Relaxed structures from a DFT study of interstitial O near the interface of amorphous HfO2 on amorphous InGaZn4O7

They can include metastable forms and reference structures, such as a clean host or a free molecule. Learned potentials proposed many of the starting structures, and made any amorphous part.

A periodic cell (Ga11Hf40In11O158Zn44, charge -1, net moment 1 μB), relaxed in r2SCAN:
264
Lattice="11 0 0 0 11 0 0 0 26.5684" pbc="T T T"
O 4.303 8.552 0.141
O 10.93 7.069 0.529
O 2.936 6.386 0.606
O 7.793 2.265 0.678
In 1.565 2.494 0.819
O 9.752 9.414 0.935
Zn 0.143 10.778 1.079
Zn 7.305 6.998 1.165
O 6.55 8.787 1.198
Zn 5.9 1.92 1.33
O 6.129 5.437 1.298
O 1.271 4.445 1.444
O 1.903 9.964 1.365
O 5.282 0.109 1.486
Zn 2.801 8.294 1.47
In 7.924 10.231 1.788
O 10.888 1.639 1.917
Ga 9.091 2.288 2.025
Zn 4.369 5.89 1.952
Zn 3.407 0.018 2.094
Zn 10.149 7.822 2.21
O 2.66 1.791 2.44
O 5.489 3.102 2.748
Zn 6.95 4.324 2.688
O 8.89 3.943 2.754
O 8.433 7.09 2.768
O 4.07 7.619 2.874
Zn 5.444 8.9 2.865
O 8.55 0.788 2.995
Zn 1.428 5.088 3.221
O 3.445 5.271 3.607
Zn 0.901 1.761 3.677
O 0.118 6.479 3.655
In 3.708 3.11 3.761
O 6.936 9.765 3.767
O 10.173 9.136 3.937
O 4.132 10.315 3.87
In 9.064 5.602 4.132
Zn 9.665 0.048 4.439
Zn 5.782 0.218 4.425
O 1.681 3.466 4.405
O 7.09 4.832 4.623
O 2.172 8.288 4.595
Ga 3.528 6.891 4.652
Zn 8.228 8.689 4.69
Ga 0.371 7.971 4.759
O 1.625 0.304 4.974
O 10.469 1.658 5.116
O 4.979 1.977 5.083
Ga 2.836 9.953 5.106
Zn 6.343 3.299 5.429
O 5.046 7.348 5.628
O 8.268 7.101 5.718
Zn 1.088 4.595 5.934
O 10.075 4.92 5.885
Zn 6.505 6.098 6.051
O 8.773 10.313 6.079
Zn 9.616 3.038 6.193
O 2.424 6.05 6.231
Ga 0.986 1.317 6.416
O 5.943 10.822 6.434
O 0.092 7.912 6.579
O 7.757 2.392 6.716
Zn 5.353 8.928 6.709
Zn 4.561 1.241 6.806
Ga 7.634 0.481 6.934
O 5.359 4.499 6.859
O 3.327 9.45 6.868
O 0.575 3.032 7.061
In 9.493 6.527 7.339
Zn 10.163 9.564 7.287
O 2.741 1.136 7.403
Zn 3.72 5.27 7.505
Zn 2.019 7.686 7.503
O 0.103 0.243 7.671
O 7.669 5.467 8.013
O 6.354 8.32 8.318
In 6.594 3.626 8.383
Ga 2.625 10.497 8.409
O 5.212 2.025 8.497
O 7.699 0.274 8.746
O 9.399 8.402 8.733
Zn 0.671 3.907 8.781
O 10.727 5.605 8.772
O 3.51 6.904 8.817
O 1.509 9.074 8.846
O 2.639 4.177 8.93
Zn 3.26 2.337 9.158
Ga 0.224 0.951 9.368
Zn 4.623 8.394 9.398
Zn 5.733 0.555 9.614
In 6.736 6.464 9.574
O 4.175 10.279 9.565
O 10.624 2.602 9.806
In 7.706 9.352 9.777
O 2.006 0.791 9.852
O 5.356 4.913 10.034
In 10.949 8.966 10.253
Zn 8.282 1.356 10.409
O 7.362 3.114 10.398
In 3.318 5.542 10.45
O 10.112 10.903 10.365
Ga 10.274 5.952 10.487
O 6.045 8.017 10.819
O 8.42 6.144 10.886
O 4.05 2.116 11.021
O 6.894 0.003 11.085
O 0.506 7.161 11.116
Zn 5.56 3.357 11.331
In 3.315 0.006 11.498
O 8.926 8.896 11.486
Zn 8.409 4.275 11.6
Zn 10.756 2.629 11.748
O 10.415 4.566 11.722
O 1.585 9.823 11.941
O 2.282 4.635 12.076
O 3.706 6.924 12.093
Zn 2.055 7.985 12.175
Zn 9.44 10.638 12.228
O 9.077 1.606 12.29
Zn 2.73 2.698 12.362
Zn 8.293 7.418 12.528
Ga 5.175 7.978 12.521
O 4.706 9.76 12.574
Zn 6.378 10.801 12.929
O 1.011 1.846 12.955
Zn 0.588 5.471 13.046
O 5.139 4.032 13.144
O 6.536 7.069 13.403
O 3.708 0.954 13.455
O 8.173 4.133 13.535
Zn 3.485 5.14 13.611
Zn 1.058 10.883 13.675
O 6.535 1.635 13.782
Ga 8.261 2.299 13.841
O 1.398 7.142 13.792
Zn 6.472 5.122 13.938
O 9.538 6.715 13.87
O 10.211 9.996 13.881
Zn 10.762 8.15 14.323
O 7.156 9.624 14.293
O 2.94 3.23 14.363
O 10.925 4.299 14.613
Zn 4.088 10.29 14.589
Hf 4.793 2.255 14.663
O 4.52 8.249 14.747
Hf 1.124 2.714 14.948
O 2.193 9.758 14.89
O 9.304 1.555 15.166
Hf 9.27 5.293 15.295
O 3.108 5.785 15.432
Hf 2.597 7.746 15.43
Hf 8.745 10.35 15.37
Hf 6.498 7.878 15.527
O 0.972 0.886 15.596
O 7.249 5.923 15.579
O 4.777 0.717 16.023
O 5.072 3.793 16.014
O 8.461 8.387 16.132
O 8.194 3.791 16.199
O 0.66 8.004 16.167
O 7.555 0.475 16.572
O 10.251 10.039 16.638
O 1.818 3.341 16.773
Hf 1.322 10.296 16.853
O 5.383 6.597 17.022
O 5.877 9.127 17.028
Hf 3.375 4.659 17.114
O 9.84 6.077 17.062
Hf 8.734 2.109 17.188
O 2.924 8.8 17.201
Hf 6.596 4.731 17.344
Hf 10.102 8.085 17.465
Hf 5.853 0.091 17.677
O 1.963 0.72 18.064
O 10.23 3.565 18.058
Hf 4.486 7.95 18.213
O 10.148 1.073 18.278
O 7.207 2.831 18.277
O 2.978 6.259 18.325
Hf 0.909 2.318 18.472
O 4.879 4.282 18.476
O 7.712 5.781 18.657
O 0.359 9.41 18.662
O 8.784 8.69 18.971
O 4.742 9.901 19.005
O 7.478 0.258 19.058
Hf 9.618 5.242 19.098
O 5.104 1.496 19.218
O 2.301 3.833 19.161
O 0.231 6.819 19.255
Hf 9.384 10.652 19.584
O 5.672 7.482 19.871
Hf 4.157 3.24 20.053
Hf 1.835 5.69 20.076
O 8.686 3.606 20.206
Hf 7.202 2.006 20.285
Hf 7.672 7.803 20.394
Hf 1.083 8.835 20.412
O 0.674 1.984 20.461
Hf 4.388 0.007 20.594
O 2.756 7.591 20.627
O 2.422 10.345 20.59
O 10.937 4.68 20.688
O 9.01 1.167 20.836
O 8.923 6.399 20.93
O 5.863 3.454 21.048
O 10.887 10.383 21.076
O 3.351 1.693 21.186
O 3.499 4.929 21.193
O 8.364 9.605 21.351
O 6.167 0.62 21.531
Hf 10.099 2.797 21.525
Hf 4.693 7.503 21.712
Hf 1.605 0.753 21.862
O 10.945 7.994 22.032
O 4.718 9.536 21.973
O 8.018 2.957 22.219
O 6.708 8.094 22.225
O 1.378 5.93 22.29
Hf 10.183 5.944 22.481
O 5.758 5.948 22.584
O 1.642 3.143 22.842
O 10.832 1.165 22.922
Hf 6.46 4.139 22.899
Hf 9.857 10.025 22.914
Hf 6.631 10.166 22.863
O 1.624 9.72 23.022
Hf 2.844 4.591 23.112
O 10.307 3.994 23.166
O 3.556 7.313 23.36
O 8.279 5.575 23.494
Hf 1.512 7.704 23.453
O 8.284 0.092 23.634
O 4.565 3.47 23.552
O 2.411 0.963 23.79
O 8.781 8.422 23.842
Hf 7.109 7.157 24.14
O 5.837 0.681 24.427
O 10.893 6.767 24.433
Hf 0.514 2.453 24.497
O 5.99 8.916 24.54
Hf 4.089 1.865 24.84
O 7.137 3.483 24.78
Zn 9.095 4.112 24.798
O 2.39 5.678 24.786
O 10.773 9.742 24.779
O 9.553 2.095 25.031
Hf 1.865 10.41 25.041
Hf 7.745 1.439 25.247
O 5.599 6.106 25.218
O 2.101 8.376 25.286
O 2.377 2.955 25.5
Hf 3.871 7.11 25.453
O 10.936 4.106 25.693
Hf 9.837 8.164 25.685
O 3.686 0.027 25.788
O 0.831 0.892 26.029
O 8.139 7.116 25.958
Zn 5.975 4.398 26.188
Hf 5.532 10.065 26.237
O 4.994 2.73 26.358
Hf 1.062 5.608 26.386
O 7.493 10.783 26.351

A periodic cell (Ga11Hf40In11O158Zn44, charge -2), relaxed in r2SCAN:
264
Lattice="11 0 0 0 11 0 0 0 26.5684" pbc="T T T"
O 4.319 8.542 0.124
O 10.655 7.37 0.396
O 7.592 1.532 0.603
O 2.772 6.532 0.604
In 1.435 2.697 0.808
O 9.639 9.713 1.144
Zn 0.148 10.909 1.131
Zn 5.797 1.959 1.232
Zn 7.251 7.067 1.182
O 6.617 8.905 1.173
O 6.082 5.495 1.339
O 5.274 0.068 1.395
O 1.07 4.651 1.393
Zn 2.742 8.387 1.414
O 1.863 10.042 1.49
In 7.762 10.651 1.676
Zn 4.306 6.062 1.861
Zn 3.396 0.135 2.007
O 10.943 1.702 2.038
Zn 10.113 7.998 2.179
O 2.696 1.947 2.361
O 8.893 4.065 2.704
Zn 6.938 4.373 2.686
Zn 5.398 9.084 2.739
O 5.615 3.02 2.794
O 8.411 7.183 2.8
Ga 9.408 2.355 2.909
O 4.061 7.759 2.86
O 8.346 0.909 3.237
Zn 1.47 5.187 3.151
O 3.479 5.376 3.55
Zn 1.095 1.807 3.713
In 3.788 3.216 3.704
O 0.129 6.548 3.659
O 6.874 9.832 3.749
O 4.081 10.529 3.872
O 10.171 9.188 3.966
In 9.094 5.674 4.132
Zn 5.815 0.32 4.43
O 1.767 3.562 4.39
Zn 8.155 8.585 4.385
Zn 9.622 0.05 4.489
O 7.117 4.879 4.625
Ga 3.562 6.998 4.614
O 2.179 8.384 4.628
O 10.235 1.992 4.656
Ga 0.378 8.029 4.762
O 1.516 0.386 5.064
O 4.969 2.072 5.123
Ga 2.832 10.057 5.101
Zn 6.362 3.357 5.441
O 5.057 7.407 5.646
O 8.28 7.175 5.691
Zn 1.098 4.684 5.869
O 10.102 4.99 5.889
Zn 6.529 6.159 6.053
Zn 9.63 3.093 6.163
O 2.445 6.111 6.209
O 8.875 10.475 6.171
O 5.997 10.894 6.446
Ga 1.197 1.372 6.584
O 0.116 7.958 6.588
Zn 5.401 9.001 6.699
Zn 4.654 1.312 6.842
O 7.79 2.475 6.756
O 5.389 4.556 6.873
O 3.355 9.555 6.859
Ga 7.672 0.563 6.983
O 0.554 3.041 6.965
In 9.498 6.601 7.33
Zn 10.207 9.615 7.302
O 2.845 1.195 7.479
Zn 3.743 5.329 7.477
Zn 2.033 7.725 7.487
O 0.165 0.313 7.696
O 7.682 5.538 8.008
O 6.37 8.37 8.329
In 6.628 3.684 8.398
O 5.26 2.074 8.541
Ga 2.681 10.506 8.453
Zn 0.68 3.924 8.729
O 10.713 5.603 8.745
O 9.424 8.442 8.735
O 7.704 0.325 8.792
O 3.52 6.934 8.808
O 1.525 9.105 8.838
O 2.642 4.196 8.89
Zn 3.314 2.388 9.216
Ga 0.256 0.959 9.425
Zn 4.652 8.403 9.418
In 6.754 6.496 9.596
O 4.212 10.292 9.593
Zn 5.746 0.594 9.666
O 10.689 2.629 9.805
In 7.724 9.381 9.789
O 2.043 0.797 9.878
O 5.364 4.938 10.029
In 10.973 8.975 10.27
O 7.382 3.152 10.412
In 3.314 5.559 10.434
O 10.127 10.908 10.381
Zn 8.27 1.383 10.452
Ga 10.291 5.947 10.472
O 6.059 8.03 10.841
O 8.443 6.155 10.884
O 4.086 2.122 11.044
O 6.909 0.006 11.121
O 0.545 7.148 11.066
Zn 5.579 3.391 11.342
O 8.946 8.893 11.489
In 3.322 10.995 11.53
Zn 8.421 4.302 11.631
O 10.423 4.573 11.719
Zn 10.768 2.644 11.763
O 1.577 9.808 11.923
O 2.293 4.621 12.05
O 3.714 6.927 12.07
Zn 2.061 7.974 12.174
Zn 9.441 10.638 12.246
O 9.09 1.61 12.3
Zn 2.731 2.685 12.369
Zn 8.304 7.421 12.545
Ga 5.176 7.965 12.563
O 4.713 9.751 12.578
O 1.016 1.829 12.952
Zn 6.38 10.785 12.961
O 5.141 4.029 13.147
Zn 0.585 5.449 13.063
O 6.553 7.04 13.402
O 3.705 0.931 13.46
O 8.17 4.109 13.546
Zn 3.481 5.113 13.602
Zn 1.047 10.865 13.685
O 6.532 1.626 13.787
O 1.395 7.117 13.767
Ga 8.263 2.278 13.866
O 9.547 6.669 13.864
O 10.208 9.967 13.884
Zn 6.468 5.101 13.967
O 2.938 3.205 14.349
Zn 10.75 8.117 14.333
O 7.161 9.593 14.294
O 10.931 4.265 14.604
Zn 4.081 10.263 14.607
Hf 4.79 2.234 14.673
O 4.525 8.211 14.708
O 2.188 9.712 14.861
Hf 1.13 2.688 14.98
O 9.3 1.52 15.18
Hf 9.266 5.246 15.305
O 3.098 5.746 15.411
Hf 2.593 7.705 15.417
Hf 8.748 10.305 15.396
Hf 6.503 7.847 15.544
O 0.973 0.841 15.574
O 7.248 5.895 15.595
O 4.769 0.695 16.019
O 5.085 3.779 16.003
O 0.657 7.929 16.141
O 8.469 8.335 16.116
O 8.166 3.754 16.192
O 7.553 0.426 16.579
O 10.259 9.978 16.647
O 1.88 3.271 16.774
Hf 1.319 10.255 16.852
O 5.354 6.566 17.002
O 5.867 9.094 17.028
Hf 3.375 4.635 17.118
O 9.807 6.013 17.065
Hf 8.724 2.083 17.214
O 2.914 8.781 17.164
Hf 6.579 4.683 17.352
Hf 10.134 7.995 17.488
Hf 5.84 0.068 17.696
O 10.302 3.501 17.879
O 1.931 0.679 18.065
O 7.147 2.791 18.242
Hf 4.448 7.907 18.208
O 10.114 1.022 18.307
O 2.945 6.231 18.282
Hf 0.884 2.283 18.499
O 4.864 4.247 18.48
O 0.4 9.332 18.633
O 7.685 5.788 18.692
O 8.769 8.616 18.92
O 4.717 9.864 18.995
O 7.439 0.232 19.058
Hf 9.599 5.079 19.101
O 5.082 1.454 19.242
O 2.29 3.795 19.177
O 0.216 6.767 19.223
Hf 9.323 10.582 19.565
O 5.604 7.338 19.817
Hf 4.148 3.204 20.078
O 8.737 3.494 20.076
Hf 1.793 5.646 20.077
Hf 7.185 1.974 20.338
Hf 7.645 7.587 20.252
Hf 1.072 8.793 20.405
O 0.611 1.962 20.479
O 2.733 7.55 20.566
O 2.411 10.295 20.644
Hf 4.385 10.94 20.617
O 10.94 4.617 20.66
O 8.956 1.053 20.863
O 8.93 6.284 20.913
O 10.852 10.351 21.013
O 5.85 3.415 21.069
O 3.333 1.651 21.18
O 3.519 4.954 21.187
O 8.319 9.467 21.275
O 6.159 0.502 21.549
Hf 9.947 2.731 21.522
Hf 4.664 7.316 21.678
Hf 1.571 0.747 21.85
O 4.779 9.37 21.867
O 10.884 7.97 22.001
O 6.718 7.838 22.106
O 1.361 5.912 22.248
O 7.926 2.748 22.356
Hf 10.189 5.859 22.484
O 5.649 5.799 22.696
Hf 6.74 9.896 22.687
O 10.819 1.131 22.932
O 1.675 3.19 22.86
Hf 9.883 9.982 22.861
Hf 6.498 3.979 22.982
O 1.431 9.736 23.026
Hf 2.891 4.614 23.142
O 10.275 3.928 23.152
O 3.464 7.282 23.314
O 8.257 0.05 23.466
O 8.212 5.467 23.492
Hf 1.405 7.676 23.455
O 4.537 3.366 23.591
O 2.389 0.953 23.782
O 8.575 8.49 23.814
Hf 7.026 7.03 24.109
O 10.855 6.669 24.333
O 5.85 8.81 24.403
Hf 0.482 2.502 24.463
O 5.801 0.716 24.707
O 2.316 5.694 24.812
O 10.646 9.746 24.797
Hf 4.019 1.851 24.937
O 7.102 3.424 24.948
Zn 9.043 4.079 24.85
O 9.548 2.107 25.044
Hf 1.764 10.44 25.027
Hf 7.798 1.262 25.151
O 5.484 6.091 25.262
O 2.046 8.409 25.26
Hf 3.79 7.145 25.406
O 2.29 2.951 25.492
O 10.888 4.182 25.688
Hf 9.275 8.685 25.836
O 3.606 10.954 25.787
O 7.992 7.1 25.93
O 7.771 10.248 25.929
O 0.791 0.925 26.06
Hf 5.563 9.994 26.115
Zn 5.873 4.416 26.204
Hf 0.823 5.859 26.29
O 4.739 2.876 26.482

A periodic cell (Ga11Hf40In11O158Zn44, charge -1, net moment 1 μB), relaxed in r2SCAN:
264
Lattice="11 0 0 0 11 0 0 0 26.5684" pbc="T T T"
O 4.295 8.624 0.108
O 7.48 1.88 0.441
O 10.921 7.095 0.531
O 2.919 6.453 0.63
In 1.621 2.484 0.84
O 9.723 9.452 0.896
Zn 7.312 7.046 1.13
O 6.631 8.858 1.051
Zn 0.134 10.79 1.07
Zn 5.697 1.92 1.255
O 6.15 5.476 1.351
Zn 2.778 8.331 1.448
O 5.265 0.043 1.456
O 1.288 4.441 1.457
O 1.854 9.968 1.531
In 7.904 10.41 1.625
Zn 4.392 5.998 1.936
O 0.047 1.588 2.024
Zn 3.394 0.012 2.107
Zn 10.168 7.899 2.177
O 2.785 1.842 2.455
O 8.948 4.005 2.675
Zn 6.997 4.314 2.671
Zn 5.453 9.037 2.659
Ga 9.506 2.305 2.832
O 5.609 3.036 2.777
O 8.447 7.134 2.776
O 4.116 7.723 2.868
O 8.517 0.781 2.998
Zn 1.505 5.106 3.214
O 3.507 5.339 3.597
Zn 1.13 1.738 3.744
O 0.163 6.472 3.661
O 6.933 9.786 3.681
In 3.827 3.179 3.771
O 10.204 9.124 3.911
O 4.096 10.44 3.929
In 9.119 5.62 4.129
Zn 5.824 0.212 4.436
O 1.806 3.487 4.444
Zn 8.184 8.535 4.388
Zn 9.665 10.998 4.441
O 10.22 1.949 4.612
O 7.158 4.821 4.617
Ga 3.591 6.964 4.636
O 2.198 8.325 4.619
Ga 0.398 7.97 4.754
O 1.498 0.308 5.092
O 5.036 1.998 5.115
Ga 2.829 9.993 5.143
Zn 6.412 3.302 5.449
O 8.306 7.126 5.676
O 5.086 7.352 5.663
Zn 1.118 4.639 5.909
O 10.122 4.944 5.891
Zn 9.648 3.043 6.148
Zn 6.557 6.097 6.057
O 8.898 10.436 6.12
O 2.455 6.073 6.233
O 6.026 10.826 6.439
Ga 1.214 1.321 6.606
O 0.124 7.927 6.576
O 7.815 2.421 6.749
Zn 5.411 8.943 6.718
Zn 4.688 1.257 6.841
O 5.398 4.495 6.86
O 3.363 9.488 6.886
Ga 7.701 0.509 6.973
O 0.555 2.987 6.973
In 9.511 6.565 7.329
Zn 10.217 9.582 7.295
O 2.872 1.141 7.469
Zn 3.765 5.29 7.488
Zn 2.039 7.683 7.51
O 0.156 0.281 7.709
O 7.679 5.509 7.991
O 6.382 8.332 8.341
In 6.635 3.648 8.402
O 5.273 2.032 8.539
Ga 2.691 10.467 8.471
Zn 0.686 3.892 8.736
O 10.726 5.575 8.746
O 9.432 8.417 8.729
O 7.723 0.284 8.783
O 3.535 6.903 8.819
O 1.525 9.074 8.848
O 2.65 4.165 8.893
Zn 3.329 2.359 9.212
Ga 0.259 0.936 9.434
Zn 4.658 8.377 9.432
In 6.756 6.469 9.589
O 4.221 10.265 9.606
Zn 5.762 0.561 9.672
O 10.691 2.607 9.814
In 7.735 9.352 9.793
O 2.051 0.776 9.87
O 5.369 4.91 10.026
In 10.97 8.958 10.277
Zn 8.291 1.361 10.446
O 7.388 3.126 10.411
In 3.318 5.534 10.442
O 10.127 10.895 10.394
Ga 10.298 5.929 10.471
O 6.069 8.008 10.847
O 8.446 6.138 10.875
O 4.087 2.111 11.047
O 0.548 7.13 11.071
O 6.929 10.989 11.123
Zn 5.585 3.372 11.351
O 8.957 8.875 11.492
In 3.322 10.993 11.537
Zn 8.424 4.284 11.627
O 10.424 4.561 11.725
Zn 10.77 2.633 11.771
O 1.579 9.804 11.931
O 2.292 4.615 12.061
O 3.716 6.916 12.083
Zn 2.063 7.967 12.172
O 9.091 1.605 12.309
Zn 9.429 10.627 12.255
Zn 2.74 2.684 12.382
Zn 8.3 7.403 12.535
Ga 5.176 7.969 12.556
O 4.718 9.755 12.582
O 1.022 1.829 12.964
Zn 6.38 10.796 12.964
Zn 0.574 5.457 13.066
O 5.137 4.031 13.152
O 6.55 7.055 13.412
O 3.71 0.945 13.467
O 8.164 4.116 13.544
Zn 3.477 5.13 13.607
Zn 1.039 10.873 13.689
O 6.531 1.635 13.792
O 1.388 7.128 13.774
Ga 8.263 2.284 13.869
O 9.543 6.676 13.862
O 10.201 9.977 13.901
Zn 6.465 5.113 13.961
Zn 10.739 8.125 14.339
O 7.16 9.613 14.309
O 2.938 3.22 14.373
O 10.922 4.272 14.614
Zn 4.074 10.278 14.608
Hf 4.792 2.255 14.679
O 4.518 8.234 14.726
O 2.176 9.736 14.873
Hf 1.126 2.699 14.981
O 9.302 1.538 15.192
Hf 9.254 5.257 15.301
O 3.095 5.771 15.42
Hf 2.581 7.732 15.415
Hf 8.749 10.321 15.412
Hf 6.505 7.87 15.539
O 0.967 0.862 15.597
O 7.237 5.912 15.594
O 4.757 0.714 16.027
O 5.074 3.794 16.026
O 8.464 8.353 16.13
O 8.153 3.768 16.196
O 0.645 7.945 16.153
O 7.539 0.458 16.582
O 10.254 9.995 16.676
O 1.833 3.317 16.795
Hf 1.308 10.279 16.871
O 5.354 6.594 17.01
O 5.867 9.121 17.036
Hf 3.357 4.665 17.119
O 9.775 6.023 17.063
Hf 8.711 2.1 17.217
O 2.908 8.806 17.169
Hf 6.575 4.732 17.355
Hf 10.13 8.001 17.503
Hf 5.826 0.092 17.687
O 10.237 3.526 17.994
O 1.909 0.711 18.089
Hf 4.45 7.949 18.194
O 10.109 1.045 18.312
O 7.196 2.866 18.3
O 2.935 6.266 18.306
Hf 0.87 2.32 18.514
O 4.857 4.301 18.483
O 7.665 5.847 18.708
O 0.414 9.325 18.662
O 8.762 8.676 18.933
O 4.695 9.909 18.993
O 7.429 0.286 19.059
Hf 9.561 5.128 19.135
O 5.07 1.516 19.224
O 2.27 3.839 19.197
O 0.16 6.732 19.186
Hf 9.305 10.632 19.583
O 5.587 7.408 19.833
Hf 4.146 3.273 20.076
Hf 1.768 5.701 20.068
Hf 7.168 2.023 20.333
O 8.641 3.627 20.283
Hf 7.624 7.674 20.263
O 0.566 2.033 20.503
Hf 1.086 8.895 20.454
Hf 4.351 0.016 20.59
O 2.69 7.592 20.623
O 2.382 10.408 20.617
O 10.9 4.69 20.724
O 8.931 1.132 20.869
O 8.919 6.388 20.923
O 5.857 3.473 21.078
O 10.822 10.409 21.052
O 3.317 1.734 21.174
O 3.498 5.001 21.199
O 8.294 9.541 21.293
O 6.121 0.578 21.516
Hf 9.925 2.785 21.577
Hf 4.655 7.387 21.688
Hf 1.553 0.84 21.864
O 4.724 9.452 21.872
O 10.907 8.003 22.026
O 6.696 7.953 22.134
O 1.346 5.942 22.3
Hf 10.161 5.934 22.464
O 7.867 2.666 22.586
O 5.673 5.9 22.692
Hf 6.658 10.007 22.673
O 1.63 3.167 22.86
Hf 9.851 9.983 22.887
O 10.802 1.151 22.976
Hf 6.479 4.071 22.966
O 1.539 9.74 22.983
Hf 2.83 4.619 23.118
O 10.258 3.995 23.193
O 3.512 7.36 23.358
O 8.222 5.531 23.453
Hf 1.472 7.721 23.452
O 8.224 10.992 23.545
O 4.526 3.474 23.587
O 2.425 0.974 23.765
O 8.75 8.369 23.808
Hf 7.063 7.114 24.116
O 10.875 6.778 24.435
O 5.693 0.768 24.489
Hf 0.424 2.529 24.506
O 5.999 8.942 24.453
O 2.367 5.71 24.803
O 10.723 9.739 24.759
Hf 7.693 1.505 24.913
Hf 3.998 1.919 24.871
O 7.055 3.596 24.949
Zn 9.029 4.191 24.871
Hf 1.796 10.459 24.986
O 9.506 2.157 25.061
O 5.555 6.193 25.296
O 2.065 8.44 25.277
Hf 3.825 7.168 25.447
O 2.24 3.016 25.489
O 10.843 4.191 25.715
Hf 9.803 8.149 25.657
O 3.586 0.068 25.839
O 8.145 7.037 25.924
O 0.792 0.907 26.04
Hf 5.491 10.14 26.1
Zn 5.827 4.457 26.238
O 7.503 10.858 26.169
Hf 1.038 5.611 26.4
O 4.695 2.889 26.467
